DFT results

PBEsol gives Ge solute at the Σ11 (113)/[1-10] symmetrical tilt grain boundary of bcc Mo (one solute atom per 0.99 nm²) (remark: the same calculation in r2SCAN missed its lab check) a segregation energy at the most stable site, relative to a substitutional site in bulk Mo (negative = favorable segregation) of -1.03 eV.